Crystal & Symmetry & Functional & Result \\
\hline
Fe1 Se5 Ta2 & Cmcm & r²SCAN+rVV10 & volume 22.2 Å³ per atom \\
Ir1 K1 O8 P2 & C2/m & HSE06 & theoretical band gap 1.55 eV \\